compound	symmetry	system	method	remark	result
the reaction Ir(MeCp)(cod)(g) + 4/11 (CH3)3CNH2(g) → Ir(s) + 1.886 cod(g) + 4/11 HCN(g)	-	cod: 1,5-cyclooctadiene	CCSD(T) with measured sublimation enthalpies	-	reaction enthalpy at 298 K 1.29 eV
polar orthorhombic (Pca21) ZrO2 with La on 6.25% of the cation sites and compensating vacancies on 1.56% of the O sites, with the dopants filling adjacent cation planes in turn, normal to the polar phase's c axis	-	stress-free, Zr30La2O63 cell, single domain, axis 1 the long one and 3 along the polarization as counted from fluorite	r²SCAN	not checked against measurements	elastic constant C44 77 GPa; elastic constant C55 74 GPa; elastic constant C66 105 GPa
a single Ru adatom on one layer of pseudomorphic Ag on W(110)	-	-	transition-state theory on PBEsol with r2SCAN+rVV10's prefactor	not checked against measurements; the clean slab's structure differs between functionals; the added element's arrangement is assumed; the prefactor is assumed, and may be tenfold off	rate per path of exchange with a surface atom (25 °C) 0.016 s⁻¹; rate per path of exchange with a surface atom (100 °C) 11 s⁻¹; rate per path of exchange with a surface atom (250 °C) 19000 s⁻¹; rate per path of exchange with a surface atom (400 °C) 1.2e+06 s⁻¹
niobium arsenide	I4$_1$md	free-standing 0.8 nm diameter [110] nanowire, 14-atom Nb$_7$As$_7$ repeat unit	r²SCAN	-	share of the bulk's bonds lost in the ideal cut (bonds of up to 3.16 Å) 29 %; share of undercoordinated atoms in the ideal cut 86 %
the gas-phase dissociation MgF(NH2)⁺ → Mg(NH2) + F⁺	-	-	ωB97M-V//ωB97X-D3(BJ)	not checked against measurements	dissociation energy at 0 K 14.56 eV
the aqueous half-reaction [AuCl2(H2O)2]⁺ + 2 e⁻ ⇌ [AuCl2]⁻ + 2 H2O	-	-	r2SCAN-D4/SMD//B3LYP-D4 with 12 explicit outer waters	the method's mean absolute error on like measurements is 0.30 V	standard reduction potential vs SHE 1.16 V
Cu3Au-type PdCu$_3$	-	(110) single crystal, transport along [001], fully diffuse surface scattering (p = 0)	r2SCAN + a Boltzmann size-effect model	not checked against measurements; its bulk resistivity comes from a calculation that missed its lab check	square-wire resistivity at 295 K (5 nm wide) 19.4 μΩ cm; square-wire resistivity at 295 K (10 nm wide) 11.0 μΩ cm; square-wire resistivity at 295 K (20 nm wide) 6.82 μΩ cm
diamond cubic silicon	Fd$\bar{3}$m	(In$_{Si}$–B$_{Si}$) defect complex, net magnetization 0 μB (q = 0), 1 μB (q = -1)	HSE06	the spin is unsure; such barriers missed their lab check, and real ones can be far lower	Marcus capture barrier (electron capture at charge 0) 1.04 eV; Marcus capture barrier (hole capture at charge -1) 0.02 eV